First-principles data

With vdW-DF2, we obtain for CdF4Ni [Cmmm, orthorhombic] a largest spin moment on one atom of 1.698 μB.

With r2SCAN+rVV10, we obtain for Ni substituting for Au in AuCu5Zn2 [Pbam] (1 in 4) a density of states within about 0.4 eV of the Fermi level of 0.290 states/eV per atom.

With AM05, we obtain for a substitutional Nb impurity at the W site (Nb(W)) (next to 8 V and 6 W) in TaV2W3 [P4/mmm, tetragonal] (1 in 12) (remark: doubtful: it includes the strain energy of another functional's geometry) a substitution energy of 0.24 eV.

With r2SCAN+rVV10, we obtain for a freestanding sheet of BrCoS [C2/m, monoclinic] (2 layers) an electron affinity of 4.92 eV.

Calculations on Cr8GaTa3 [P3m1, trigonal] with DFT (PBEsol) yield a density of states within about 0.4 eV of the Fermi level of 0.810 states/eV per atom.

With HISS, we obtain for a neutral missing Ga atom (Va(Ga)) (4-fold site) in Ga2O4V [Imma, orthorhombic] (28-atom cell) a net spin moment of the cell of 1 μB and a largest spin moment on one atom of 2.178 μB.

Calculations on the AgHfInS3(110) surface [Cmcm, orthorhombic] (7.0 Å film) with BLYP yield an electron affinity of 3.82 eV.

Calculations on a substitutional Y impurity at the Ir site (YIr) in rutile iridium oxide (1 in 8) with OFR2 (remark: doubtful: it includes the strain energy of another functional's geometry) yield a substitution energy of -5.52 eV.